CrFePd14 in P4/mmm was studied in r²SCAN + spin-orbit coupling, where its anisotropy constant K equals -0.39 MJ/m³, its E$_{MAE}$ equals -0.29 meV per magnetic atom and its spin contribution to the magnetization equals 0.16 T.

Within r2SCAN meta-GGA, Zr$_2$MnAg in #123 is found to have a Curie point temperature of 1050 K, a mean-field transition temperature T$_{MF}$ of 1500 K, a Weiss temperature θ$_W$ of 1500 K and a magnon band width of 489 meV.